Computed values

## the transition state for diffusion of O into the Si-terminated tetragonal MoSi2(112) surface, the most weakly bound atom of an adsorbed layer of 9.7 O atoms/nm² (8 per cell), with the others left on the surface, between its most stable site on the surface and that up to 2.15 Å deep
rev-vdW-DF2 results
remark: the layer reconstructs the surface, and other reconstructions may be lower
frequency ν of the softer of the two O vibrations perpendicular to the diffusion path, host held fixed: 347 cm⁻¹
O vibrational frequency (higher of two transverse modes, frozen lattice): 729 cm⁻¹